Task: estimate the r2SCAN result for orthorhombic TiNbO₄ in Pmma (uniaxial [010] strain of -1.5%) (remark: doubtful: the average over energy may be far from the value at the Fermi level itself, and can even change the other way).
Answer: D(E) averaged from about 0.4 eV below to about 0.4 eV above EF 0.602 states/eV per atom

Q: What does r2SCAN give for cubic ordered IrIn₁.₂₅Ga₀.₇₅ in P-43m (remark: doubtful)?
A: The D(E) averaged from about 0.4 eV below to about 0.4 eV above EF is 0.445 states/eV per atom.

Q: What does MS2 give for trigonal ordered Sn₀.₂₅Ge₀.₅₆₂₅Si₀.₁₈₇₅ in P3m1?
A: The D(E) averaged from about 0.4 eV below to about 0.4 eV above EF is 0.099 states/eV per atom.

Task: estimate the PBEsol result for orthorhombic VTa₂NbS₈ in Pmmm (-3% isotropic strain within the (001) plane).
Answer: D(E) averaged from about 0.4 eV below to about 0.4 eV above EF 0.557 states/eV per atom, spin polarization ratio near the Fermi energy 2.53 %, max. atomic spin moment ms 0.121 μ_B and mean in-plane stress σ∥ (positive = tensile) -10.14 GPa

Q: What does RPBE give for orthorhombic VW₃Ge₄Si₄ in Imm2?
A: The D(E) averaged from about 0.4 eV below to about 0.4 eV above EF is 0.287 states/eV per atom.

Task: estimate the PBE result for monoclinic ordered Hf₀.₅Zr₀.₅N in C2/m (uniaxial [100] strain of +3%).
Answer: D(E) averaged from about 0.4 eV below to about 0.4 eV above EF 0.321 states/eV per atom, strain energy 10.45 meV/atom and axial stress under uniaxial loading (tensile positive) 9.486 GPa

Q: What does PBE give for MoAl5 in P6322?
A: The D(E) averaged from about 0.4 eV below to about 0.4 eV above EF is 0.198 states/eV per atom.

Q: What does LDA give for trigonal Zr₄Fe₆AlSb in P-3m1 (FM state)?
A: The D(E) averaged from about 0.4 eV below to about 0.4 eV above EF is 0.848 states/eV per atom, the spin polarization ratio near the Fermi energy is -15.24 % and the max. atomic spin moment ms is 1.354 μ_B.